formula  symmetry  system  theory  result
In2Ga4P3Sb3  P3m1  at the lattice parameters of In2Ga4As3Sb3  PET-OMat-S (machine-learned potential)  lowest optical phonon at the zone centre (negative if imaginary) 29.88 cm⁻¹
Ca2NiPdIn4  Amm2  -  optB88-vdW  density of states within about 0.2 eV of the Fermi level 0.432 states/eV per atom
CSi3  P2/m  -  PBEsol  bulk modulus 132 GPa
TiZr3SSe7  P3m1  -  HSE06+D3(BJ)  formation energy -1.51 eV/atom
Ta2MoGa  P4/mmm  -  PBEsol  resistivity times mean free path, ρλ (in the basal plane) 9.979 10⁻¹⁶ Ω m²; resistivity times mean free path, ρλ (along c) 12.25 10⁻¹⁶ Ω m²; Poisson's ratio (Hill average) 0.314; longitudinal speed of sound in a polycrystal 4.938 km/s; transverse speed of sound in a polycrystal 2.572 km/s; elastic Debye temperature 338.4 K
paramontroseite VO2  -  -  TPSS  density of states within about 0.4 eV of the Fermi level 0.464 states/eV per atom; spin polarisation near the Fermi level 97.28 %; largest spin moment on one atom 1.038 μB
PbRuTeO6  P312  under 10 GPa pressure  LAK  largest spin moment on one atom 1.514 μB
BaSnTeO6  P-6c2  -  r2SCAN  computed smallest direct gap 3.696 eV
ordered Zr2As0.75P0.25  I4mm  -  LDA  density of states within about 0.4 eV of the Fermi level 0.613 states/eV per atom
Ca2Os2Si2C  C2/m  -  PET-OMat-S (machine-learned potential)  volume 17.6 Å³/atom
In2GaN3  I-4m2  -  PET-OMat-S (machine-learned potential)  volume 14.6 Å³/atom
CsKRb2Mg4P4  I4mm  -  r2SCAN+D3(BJ)-ATM+SOC  computed smallest direct gap 2.193 eV